a free-standing (001) film of 6 cation layers cut from monoclinic (P21/c) HfO2, with 2 HF taken up on each face per 26 Å² cell by HSE06 on r2SCAN+rVV10 geometries (remark: this method missed its lab check; sensitive to the arrangement of H; the k-mesh can miss a band edge) => bulk-based ionization potential (IP) of the surface with higher E_vac 8.72 eV, E_vac − E_VBM(bulk) on the side with the lower vacuum level 8.12 eV
Pbcn ZrO₂ (100) slab in vacuum (6 cation layers), H₂O adsorbed on both surfaces at 1 per 29 Å² each, indexed to lattice parameters 5.0, 5.6 and 5.2 Å by one-shot HSE06 on r2SCAN+rVV10 orbitals and geometries (remark: this method missed its lab check; the Pbcn crystal isn't quite a minimum; sensitive to the arrangement of H; the k-mesh can miss a band edge) => bulk-referenced ionization potential (average of the two surfaces) 8.00 eV